DFT results

| formula | space group | case | method | result |
|---|---|---|---|---|
| LaTa$_2$Ir$_2$ | No. 139 | - | DFT (LDA) | D(E) averaged from about 0.4 eV below to about 0.4 eV above E$_F$ 0.607 states/eV per atom |
| NaBeP(11-20) surface | No. 194 | film thickness 3.7 Å | DFT-r2SCAN | electron affinity (EA) 1.84 eV |
| MgLaRhSi$_2$ | No. 22 | - | MACE-MPA-0 (machine-learned potential) | second-order elastic constant C$_{44}$ 70.54 GPa; ν$_{VRH}$ 0.276; speed of sound (longitudinal, polycrystalline) 5.619 km s⁻¹; transverse acoustic velocity v$_T$ in polycrystalline form 3.123 km s⁻¹; elastic-constant Debye temperature T$_D$ 388.3 K |
| Ba$_4$PtP | No. 15 | - | DFT-PBEsol | elastic-constant Debye temperature T$_D$ 121.6 K |